* amorphous In-Ga-Zn oxide (In:Ga:Zn = 3:1:1), O atom (bonded to 3 In and 1 Zn; 2.64 Å from the defect) at an O vacancy holding one H (charge +1; as H on metal; the missing O was bonded to 3 In and 1 Zn; nearest metals In at 2.1 Å, In at 2.2 Å, Zn at 2.2 Å, In at 2.4 Å and Ga at 2.9 Å): LAK on r²SCAN geometries (remark: such values missed their lab check; a learned potential made the glass) ¹⁷O QCC (C_Q) 2.20 MHz
* non-crystalline In-Zn oxide of metal composition In:Zn = 5:1, O atom (bonded to 3 In; 3.65 Å from the defect) at an O vacancy holding one H (charge -1; as H on metal; the missing O was bonded to 3 In; nearest metals In at 1.7 Å, In at 2.0 Å, In at 2.3 Å, In at 2.9 Å and Zn at 3.4 Å): LAK on r²SCAN geometries (remark: such values missed their lab check; a learned potential made the glass; the structure isn't a minimum in HSE06; it may ionize in a larger cell; metals trap two of the electrons, and in HSE06 such forms are almost never as stable as charge +1) ¹⁷O QCC (C_Q) 3.30 MHz
* non-crystalline In-Ga oxide of metal composition In:Ga = 1:2, O atom (bonded to 2 In and 1 Ga at 1.80 to 2.22 Å), defect-free, melt-quenched sample 7: LAK on r²SCAN geometries (remark: such values missed their lab check; a learned potential made the glass) ¹⁷O QCC (C_Q) 3.90 MHz
* non-crystalline In-Ga oxide of metal composition In:Ga = 2:1, O atom (bonded to 4 In; 3.03 Å from the defect) at an O vacancy with one H 4.3 Å away (charge -1; as H on metal; the missing O was bonded to 2 In and 1 Ga; the metals nearest to the vacant site are In at 1.8 Å, In at 2.0 Å, In at 2.2 Å, In at 2.3 Å and In at 3.8 Å): LAK on r²SCAN geometries (remark: such values missed their lab check; a learned potential made the glass; it may ionize in a larger cell; metals trap two of the electrons, and in HSE06 such forms are almost never as stable as charge +1) ¹⁷O QCC (C_Q) 1.63 MHz
* non-crystalline Ga-Zn oxide of metal composition Ga:Zn = 2:1, O atom (bonded to 2 Ga and 1 Zn; 1.62 Å from the defect) at interstitial H (charge +1; as a hydroxyl; nearest metals Ga at 2.4 Å, Zn at 2.5 Å, Zn at 2.6 Å, Ga at 2.7 Å and Ga at 3.0 Å): r²SCAN (remark: such values missed their lab check; a learned potential made the glass; includes a lasting rearrangement of the glass) ¹⁷O QCC (C_Q) 3.89 MHz, electric-field-gradient (EFG) asymmetry η 0.80
* non-crystalline Ga-Zn oxide of metal composition Ga:Zn = 1:2, O atom (bonded to 1 Ga and 3 Zn; 2.83 Å from the defect) at interstitial H (charge -1; as H on metal; nearest metals Zn at 1.6 Å, Zn at 1.6 Å, Ga at 3.0 Å, Zn at 3.5 Å and Zn at 3.6 Å): r²SCAN (remark: such values missed their lab check; a learned potential made the glass; usually not the lowest form at this charge; includes a lasting rearrangement of the glass) ¹⁷O QCC (C_Q) 3.03 MHz, electric-field-gradient (EFG) asymmetry η 0.78
* non-crystalline In-Zn oxide of metal composition In:Zn = 1:3, O atom (bonded to 1 In and 3 Zn at 1.93 to 2.13 Å), defect-free, melt-quenched sample 5: r²SCAN with semicore states (remark: such values missed their lab check; a learned potential made the glass) ¹⁷O QCC (C_Q) 1.65 MHz
* non-crystalline In-Ga oxide of metal composition In:Ga = 1:5, O atom (neighbours Ga at 1.94 Å (which has 3 O), Ga at 1.94 Å (5 O), In at 2.12 Å (6 O); 3.54 Å from the defect) at an O vacancy (charge 0; the missing O was bonded to 3 Ga; nearest metals Ga at 1.9 Å, Ga at 2.2 Å, Ga at 2.4 Å, Ga at 2.6 Å and Ga at 3.9 Å): HSE06 on r²SCAN geometries (remark: such values missed their lab check; a learned potential made the glass) ¹⁷O QCC (C_Q) 3.33 MHz, electric-field-gradient (EFG) asymmetry η 0.53
* amorphous In-Ga-Zn oxide (In:Ga:Zn = 2:1:1), O atom (bonded to 2 In and 1 Ga; 2.59 Å from the defect) at two interstitial H from a split H2 (charge 0; as one H on metal and a hydroxyl; the metals nearest to either H are In at 1.7 Å, Zn at 2.5 Å, Ga at 2.6 Å, In at 2.6 Å and Ga at 3.0 Å): r²SCAN (remark: such values missed their lab check; a learned potential made the glass; the structure isn't a minimum in HSE06) ¹⁷O QCC (C_Q) 4.26 MHz, electric-field-gradient (EFG) asymmetry η 0.72
* non-crystalline In-Zn oxide of metal composition In:Zn = 2:1, O atom (neighbours In at 2.06 Å (which has 5 O), In at 2.12 Å (5 O), In at 2.20 Å (6 O); 2.85 Å from the defect) at interstitial H (charge -1; as H on metal; nearest metals In at 2.0 Å, In at 2.1 Å, In at 2.8 Å, In at 3.0 Å and Zn at 3.0 Å): r²SCAN (remark: such values missed their lab check; a learned potential made the glass; usually not the lowest form at this charge; includes a lasting rearrangement of the glass) ¹⁷O QCC (C_Q) 4.63 MHz, electric-field-gradient (EFG) asymmetry η 0.24
* In-Ga-Zn oxide (amorphous, 5:1:6 metal atomic ratio), O atom (bonded to 1 In, 1 Ga and 2 Zn; 3.04 Å from the defect) at an O vacancy holding one H (charge +1; as H on metal; the missing O was bonded to 4 Zn; nearest metals Zn at 1.9 Å, Zn at 1.9 Å, Zn at 1.9 Å, Zn at 2.2 Å and Ga at 3.4 Å): HSE06 on r²SCAN geometries (remark: such values missed their lab check; a learned potential made the glass) ¹⁷O QCC (C_Q) 2.09 MHz
* amorphous Ga-Zn oxide (Ga:Zn = 1:1), O atom (bonded to 1 Ga and 2 Zn; 3.39 Å from the defect) at an O vacancy (charge 0; the missing O was bonded to 2 Ga and 1 Zn; nearest metals Ga at 1.5 Å, Ga at 1.7 Å, Ga at 3.5 Å, Ga at 3.6 Å and Zn at 3.6 Å): r²SCAN (remark: such values missed their lab check; a learned potential made the glass; includes a lasting rearrangement of the glass) ¹⁷O QCC (C_Q) 4.56 MHz, electric-field-gradient (EFG) asymmetry η 0.79